Calculated properties

Calculations on the (10-10) surface of Nd5GaBi3 [P63/mcm] with RPBE yield a RPBE E_ads(CO2, molecular) of -1.16 eV.